First-principles data

With RPBE at r²SCAN's lattice, we obtain for the B$_\text{Si}$-B$_\text{C}$ associate in 3C-SiC [F$\bar{4}$3m] (3C polytype, defect charge +1, C_3v-symmetric configuration) (remark: may depend on the cell's size and k-points) a mean distance from B to 3 C neighbours (for the defect's B nearest to C) of 1.643 Å and a mean distance from B to 3 Si neighbours (for the defect's B nearest to Si) of 1.953 Å.